First-principles data

La2FeIr4Si3 in P-4m2 by r²SCAN (remark: not the ground state) → c13 129.4 GPa, c33 246.9 GPa, c44 75.21 GPa, maximum site-projected spin moment 2.960 μB, Poisson's ratio (Hill) 0.321, polycrystalline longitudinal sound velocity 4.873 km s⁻¹
AgTlO2 in R-3m by PBEsol → c13 85.78 GPa, c33 260.6 GPa, c44 7.05 GPa, Poisson's ratio (Hill) 0.411
9R-BaGeO3 by r²SCAN → c13 48.91 GPa, c33 333.2 GPa, c44 54.66 GPa, Poisson's ratio (Hill) 0.255, polycrystalline longitudinal sound velocity 5.900 km s⁻¹, transverse sound velocity vt of the polycrystalline aggregate 3.385 km s⁻¹
CaInAlF6 in P312 by r²SCAN → c13 24.01 GPa, c33 30.81 GPa, c44 9.83 GPa, Poisson's ratio (Hill) 0.386, polycrystalline longitudinal sound velocity 3.870 km s⁻¹, transverse sound velocity vt of the polycrystalline aggregate 1.668 km s⁻¹